Q: What does PET-OMAD-S (machine-learned potential) give for Hf1 Pt1 Si2 (Pmn2_1)?
A: The bulk modulus is 175 GPa.